{"compound": "a parallel bilayer of CdI2-type ZnBr2 on GaSe midway between AbbA BcA and AbbA CaB stacking", "system": "sites lettered from the bottom, anions in capitals, strained to a common lattice", "method": "DFT (LDA)", "remark": "not checked against measurements", "stacking energy relative to AbbA BcA [meV per unit cell]": 12.93, "distance from the top atomic plane of the lower layer to the bottom atomic plane of the upper layer [Å]": 3.262, "potential step ΔV (upper minus lower vacuum) [mV]": 85.3}